Simulation summary

Crystal & System & Method & d_Cl–In (4 nearest In) [angstrom] & Cl–In stretching force constant for the 4 nearest In neighbors [eV/Å²] \\
\hline
indium arsenide InAs & Cl incorporated on the As sublattice, charge state +2 & HSE06 & 2.93 & -0.4 \\